1. Ga$_3$Cu$_6$SrBa$_2$ in No. 12: r2SCAN+SOC formation energy referenced to the R$\bar{3}$m phases of BaCu$_2$Ga and SrCu$_2$Ga 3.325 meV atom⁻¹